First-principles data

formula; symmetry; case; theory; remark; result
(001) CuCrP2S6 surface; P2_1/c, monoclinic; top layer 6 S, then Cu, from the bulk band edges; HSE06 hybrid DFT; -; ionization energy 6.73 eV
MAX-phase V2GaC; -; dilute limit of As doping; r2SCAN meta-GGA; it replaces Ga; "heat of solution at saturation 0.39 eV; change of volume -0.8 Å³ per solute atom"
Ba2Cu2Cd2S5; C2/m, monoclinic; sulfur vacancy, Wyckoff position 2a at (0, 0, 0), chemical potentials most favourable to the defect; r²SCAN with HSE06 band edges; further charges may be stable; "formation energy with Fermi level at valence band top (charge +2) 0.35 eV; formation energy with Fermi level at valence band top (charge +1) 1.55 eV; formation energy with Fermi level at valence band top (charge 0) 2.21 eV; formation energy with Fermi level at valence band top (charge -1) 4.35 eV; formation energy with Fermi level at valence band top (charge -2) 6.64 eV"
RbNaTiO3; C2/c; (101) surface, ending in O over RbNaTiO, from the bulk band edges; HSE06 hybrid DFT; -; ionization energy 6.17 eV
(42-1) Ag3BiSe4 surface; C2/m, monoclinic; top layer Se, then Ag3BiSe2; r2SCAN meta-GGA; -; outer atoms move out from slab middle (Se) 0.78 Å
CaNb4O11; P6_322, hexagonal; neutral niobium vacancy, at (0.64, 0, 0), Wyckoff 6g, in the Nb-rich regime; r2SCAN meta-GGA; -; "unrelaxed formation energy 19.50 eV; change of net moment 1 μB"
rhombohedral Bi; R-3m, rhombohedral; dilute limit of Mg doping; r²SCAN+rVV10; it replaces Bi; "heat of solution from its element 0.40 eV; heat of solution at saturation 0.91 eV; change of volume -12.9 Å³ per solute atom"
LaCuS2; P2_1/c, monoclinic; interstitial lanthanum; r²SCAN with HSE06 band edges; -; "unpaired electrons (charge +3) 0.00; unpaired electrons (charge +2) 1; unpaired electrons (charge +1) 0.00; unpaired electrons (charge 0) 1; unpaired electrons (charge -1) 0.00"
(31-42) high-temperature Ba3Y(BO3)3 surface; -; top layer Ba (out of Ba3B3O4), then O, half a layer of O, half a layer of O, Ba2B3O4 (out of Ba3B3O4) and O; r2SCAN meta-GGA; -; "filled surface states above valence top 0.62 eV; empty surface states below conduction bottom 1.35 eV; tensile surface stress averaged over directions 0.1 N/m"
rocksalt TiC; -; vacancy-mediated zinc diffusion on the titanium sublattice; r2SCAN meta-GGA; "The search reached its limit of time before it had tried every likely hop, so a lower path is likelier than usual; The C atoms round a vacancy of Ti can bond to each other in many ways, of which a search meets only some"; "migration barrier (in all three dimensions) 5.67 eV; top of the highest hop in which the guest moves 3.91 eV"
(110) V6CoGa surface; Pm-3, cubic; top layer half a layer of CoGa, then 2 V; r2SCAN meta-GGA; -; "mean surface energy 2.99 J/m²; mean tensile surface stress averaged over directions 2.8 N/m"
Nb2Rh2GaSb; I-42d; (101) surface, ending in half a plane of Rh over NbSb, Rh and NbGa, from the bulk band edges; HSE06 hybrid DFT; -; ionization energy 4.52 eV
Ba2NdSbO6; R-3, rhombohedral; oxygen vacancy; r²SCAN with HSE06 band edges; further charges may be stable; emission width at 300 K (electron capture at charge +1) 0.69 eV
Mg6Ge2Si; Immm; (001) surface, ending in half a plane of Mg2Si over Mg2Ge, from the bulk band edges; r2SCAN meta-GGA; -; electron affinity 3.35 eV
defect chalcopyrite ZnAl2Se4; -; selenium-on-zinc antisite; r²SCAN with HSE06 band edges; further charges may be stable; "unpaired electrons (charge +2) 0.00; unpaired electrons (charge +1) 1; unpaired electrons (charge 0) 0.00; unpaired electrons (charge -2) 0.00"
Ni2PdSe6; C2/m; -; HSE06 hybrid DFT; -; theoretical layer band gap 0.62 eV
Ag2Al2Se3S; C2; (110) surface, ending in Se over Al, from the bulk band edges; HSE06 hybrid DFT; -; electron affinity 4.08 eV
(010) CrVO4-type TiPO4 surface; Cmcm, orthorhombic; top layer P, then 2 O and 2 O; r²SCAN+U; -; surface energy 1.45 J/m²
(11-20) Zn4Se3S surface; R3m, rhombohedral; top layer Zn4Se3S, then Zn4Se3S; r2SCAN meta-GGA; -; surface energy 0.43 J/m²
RhTe6I3; R-3c, rhombohedral; iodine vacancy; r²SCAN+rVV10 with HSE06 band edges; -; "unpaired electrons (charge +1) 0.00; unpaired electrons (charge 0) 1; unpaired electrons (charge -1) 0.00"
beta-Si3N4; P6_3/m, hexagonal; complex of a carbon dopant on a nitrogen site and a magnesium dopant on a silicon site; HSE06 hybrid DFT; "C_N–Mg_Si(+3) can rearrange into a lower defect; C_N–Mg_Si can rearrange into a lower defect"; binding energy (positive if they attract) (C_N(+1) + Mg_Si(0) + 2 h⁺ → C_N–Mg_Si(+3)) 1.48 eV
InGaAs2; -; Mg migration by the interstitial mechanism, ordered zinc-blende, charge +2; r2SCAN meta-GGA; -; migration barrier (within the (0 0 1) plane) 0.87 eV
PtF4; Fdd2, orthorhombic; interstitial lithium atom; r²SCAN with HSE06 band edges; -; "unpaired electrons (charge +1) 0.00; unpaired electrons (charge 0) 1"
Si2N2O; Cmc21; Li migration by the interstitial mechanism, orthorhombic, charge +1; HSE06 hybrid DFT; -; migration barrier (along [0 0 1]) 0.11 eV
LaCoGe3; I4mm; neutral La vacancy, La-rich; r2SCAN meta-GGA; -; "unrelaxed formation energy 4.58 eV; change of net moment 0.0 μB"
Hf2RuPdBi2; I-42d, tetragonal; tin dopant on a bismuth site; r²SCAN with HSE06 band edges; -; "transition level above valence band (0/-1) 0.01 eV; transition level below conduction band (0/-1) 0.54 eV"
(100) Mg3BN3 surface; P4/mmm, tetragonal; top layer half a layer of Mg2N, then MgBN2, from the bulk band edges; r2SCAN meta-GGA; -; electron affinity 2.26 eV
HgGa4Sb4Te; R3m; (0001) surface, ending in half a plane of Hg over Te; r²SCAN+rVV10; -; work function 4.69 eV
HfZrO4; Pc, monoclinic; complex of a scandium dopant on a hafnium site and a strontium dopant on a hafnium site, ordered mixed crystal; PBE0; "the host may rearrange around Sc_Hf–Sr_Hf(+2); the host may rearrange around Sr_Hf(+2)"; binding energy (positive if they attract) (Sc_Hf(0) + Sr_Hf(+2) → Sc_Hf–Sr_Hf(+2)) 0.49 eV
alpha-Ge; -; chromium on a lattice site, growth conditions giving the lowest defect formation energy; r²SCAN with HSE06 band edges; further charges may be stable; "formation energy with Fermi level at valence band top (charge +1) 2.79 eV; formation energy with Fermi level at valence band top (charge 0) 1.84 eV; formation energy with Fermi level at valence band top (charge -1) 2.15 eV; formation energy with Fermi level at valence band top (charge -2) 3.00 eV"
Ag6Mo10O33; P-1, triclinic; interstitial silver; HSE06 hybrid DFT; further charges may be stable; "transition level above valence band (+1/0) 2.58 eV; transition level below conduction band (+1/0) 0.54 eV"
Zn4P6ON12; I-43m; Pm on Zn's site; r²SCAN with HSE06 band edges; further charges may be stable; emission width at 300 K (hole capture at charge 0) 0.69 eV